Compound & Symmetry & System & Theory & Result & expt. \\
\hline
MoS2 & P-6m2, No. 187 & -1.5% biaxial strain in the (0001) plane & DD-RSH-CAM & calculated electronic band gap 1.75 eV & - \\
GeO2 & C2/m, No. 12 & -0.5% uniaxial strain along [001] & r2SCAN & calculated minimum direct energy gap 4.396 eV & unstrained GeO2 (rutile, P42/mnm): band gap 4.68 eV \\